Simulation summary

| crystal | space group | system | functional | remark | result |
|---|---|---|---|---|---|
| ordered AlP0.5As0.5 | P-4m2 | +2.4% uniaxial deformation along [001] | LDA | - | ΔE vs. the undeformed cell 3.098 meV atom⁻¹; applied uniaxial stress (σ > 0 for tension) 2.026 GPa |
| In2S3 | C2/m | (001) plane strained biaxially by +3% | r2SCAN | - | ΔE vs. the undeformed cell 13.51 meV atom⁻¹; direction-averaged in-plane stress σip (positive for tension) 2.892 GPa |
| InGaAlAs3 | P3m1 | +1.5% uniaxial strain along [0001] | GFN1-xTB (tight binding) | - | ΔE vs. the undeformed cell 1.225 meV atom⁻¹; applied uniaxial stress (σ > 0 for tension) 1.139 GPa |
| gamma′-Ni3Al | Pm-3m | +1.6% biaxial strain in the (001) plane | EAM (force field) | - | ΔE vs. the undeformed cell 1.844 meV atom⁻¹; direction-averaged in-plane stress σip (positive for tension) 0.744 GPa |
| D022 TaNi3 | - | (001) plane strained biaxially by -1.2% | EAM (force field) | - | ΔE vs. the undeformed cell 3.467 meV atom⁻¹; direction-averaged in-plane stress σip (positive for tension) -3.971 GPa |
| ω-Ti | - | -2.4% uniaxial deformation along [1-100] | GFN1-xTB (tight binding) | - | ΔE vs. the undeformed cell 4.937 meV atom⁻¹; applied uniaxial stress (σ > 0 for tension) -4.232 GPa |
| Si7C | Pmm2 | +1.2% uniaxial strain along [010] | HSE06 | doubtful: the run may have ended in a false, metastable or unconverged electronic or spin state | ΔE vs. the undeformed cell 2.167 meV atom⁻¹; applied uniaxial stress (σ > 0 for tension) 2.322 GPa |
| CsRb2ReO4 | I-4 | (001) plane strained biaxially by +1.6% | r2SCAN | - | ΔE vs. the undeformed cell 1.827 meV atom⁻¹; direction-averaged in-plane stress σip (positive for tension) 0.825 GPa |
| chalcopyrite-type ZnSiP2 | - | -1% uniaxial deformation along [110] | AM05 | - | ΔE vs. the undeformed cell 0.884 meV atom⁻¹; applied uniaxial stress (σ > 0 for tension) -1.448 GPa |
| Te4As3PI4 | P3m1 | +1.6% uniaxial deformation along [1-100] | r²SCAN+D3(BJ) | - | ΔE vs. the undeformed cell 1.423 meV atom⁻¹; applied uniaxial stress (σ > 0 for tension) 0.906 GPa |
| AgInTe2 | I-42m | (110) plane strained biaxially by -1% | PBEsol | - | ΔE vs. the undeformed cell 1.020 meV atom⁻¹; direction-averaged in-plane stress σip (positive for tension) -0.510 GPa |
| AgCuCdSiTe4 | I-4 | (110) plane strained biaxially by +2% | r²SCAN+SOC | - | ΔE vs. the undeformed cell 5.951 meV atom⁻¹; direction-averaged in-plane stress σip (positive for tension) 1.582 GPa |
| ordered AlP0.25As0.5Sb0.25 | P-42m | under uniaxial strain of +2.4% in the [110] direction, other dimensions fixed | GFN1-xTB (tight binding) | - | ΔE vs. the undeformed cell 3.693 meV atom⁻¹; applied uniaxial stress (σ > 0 for tension) 2.211 GPa |
| SrV2O6 | C2/m | (010) plane strained biaxially by +0.8% | r²SCAN+D3(BJ) | - | ΔE vs. the undeformed cell 0.643 meV atom⁻¹; direction-averaged in-plane stress σip (positive for tension) 0.957 GPa |
| AgCuTl2S4 | I-42m | +3.6% biaxial strain in the (001) plane | SG4 | - | ΔE vs. the undeformed cell 7.870 meV atom⁻¹; direction-averaged in-plane stress σip (positive for tension) 1.504 GPa |
| BeZnS2 | P-4m2 | under biaxial strain of +3% in the (001) plane, other dimensions fixed | rSCAN | - | ΔE vs. the undeformed cell 17.02 meV atom⁻¹; direction-averaged in-plane stress σip (positive for tension) 5.133 GPa |
| ordered In0.25Al0.75N | Amm2 | (001) plane strained biaxially by +3% | r2SCAN | - | ΔE vs. the undeformed cell 14.76 meV atom⁻¹; direction-averaged in-plane stress σip (positive for tension) 6.639 GPa |
| ordered Sn0.5Si0.5O2 | I-4 | under biaxial strain of +4.5% in the (001) plane, other dimensions fixed | GAM | - | ΔE vs. the undeformed cell 8.788 meV atom⁻¹; direction-averaged in-plane stress σip (positive for tension) 2.026 GPa |
| Ni2CuSn | I4/mmm | +2% biaxial strain in the (001) plane | PET-MAD-S 1.6 (machine-learned potential) | - | ΔE vs. the undeformed cell 2.400 meV atom⁻¹; direction-averaged in-plane stress σip (positive for tension) 1.234 GPa |
| YScAlN3 | P3m1 | +0.8% uniaxial deformation along [1-100] | r2SCAN | - | ΔE vs. the undeformed cell 0.562 meV atom⁻¹; applied uniaxial stress (σ > 0 for tension) 2.104 GPa |
| ordered Cd0.75Zn0.25S0.75Te0.25 | P3m1 | under biaxial strain of +3% in the (0001) plane, other dimensions fixed | LDA | - | ΔE vs. the undeformed cell 16.92 meV atom⁻¹; direction-averaged in-plane stress σip (positive for tension) 3.388 GPa |
| bcc W | - | +2.25% uniaxial deformation along [110] | GFN1-xTB (tight binding) | - | ΔE vs. the undeformed cell 9.423 meV atom⁻¹; applied uniaxial stress (σ > 0 for tension) 7.516 GPa |
| FrLiHgS2 | I-4m2 | +0.75% shear deformation between [110] and [001] | r2SCAN | - | ΔE vs. the undeformed cell 0.062 meV atom⁻¹; τ_shear 0.106 GPa |
| Nb2CrMn | Fm-3m | +2% uniaxial deformation along [001] | PET-OMat-S (machine-learned potential) | - | ΔE vs. the undeformed cell 4.759 meV atom⁻¹; applied uniaxial stress (σ > 0 for tension) 5.160 GPa |